First-principles data

orthorhombic Rh₂Ir₂YCa [Imm2]; LDA; theoretical E_gap: 0.00 eV
orthorhombic Ga₃In₂As₅ [Imm2]; HSE06; theoretical E_gap: 0.75 eV; vs expt.: Ga0.6In0.4As (alloy, F-43m): band gap 0.9 eV (polycrystal, direct, n-type, extrapolated to 0 K, optical absorption)
thortveitite (Sc₂Si₂O₇); evGW0@PBEsol; theoretical E_gap: 7.95 eV
orthorhombic AgK₃Rb₂O₂Te [Pmm2], +3% (100) biaxial strain; TASK; theoretical E_gap: 3.12 eV